Within PBEsol on r2SCAN geometries, Re solute in cubic zirconium carbide (ZrC) (Fm-3m, No. 225) (chemical potentials bounded by the elemental phases or spontaneous vacancy formation, competing compounds not considered) (remark: the same calculation in r2SCAN missed its lab check; this route is in doubt) is found to have an equilibrium activation energy for diffusion by the Zr vacancy mechanism, relative to its most stable site (Zr-rich limit) of 11.33 eV and a Q (V_Zr mechanism, equilibrium, C-rich, from the most stable site) of 10.36 eV.